Simulation summary

wurtzite AlN, Au dopant on an Al site (AuAl), charge +1, spin 3/2, about C3v symmetry, nucleus: Al with 4 N at 1.87 to 1.89 Å, 3.17 Å from the atom with the most spin, mean of 6 alike / HSE06 (remark: the sign means little, as η is near 1) / ²⁷Al quadrupolar coupling constant: -3.04 MHz / η: 0.90
α-Al2O3 (R-3c), Y on Al's site next to a vacancy of Al, charge 0, spin 1/2, about C1 symmetry, nucleus: Al with 6 O at 1.83 to 1.98 Å, 1.98 Å from the atom with the most spin / r2SCAN on HSE06 geometries (remark: a lower, rearranged state exists) / ²⁷Al quadrupolar coupling constant: 4.77 MHz / net spin within the atom's Voronoi cell: -0.006 electrons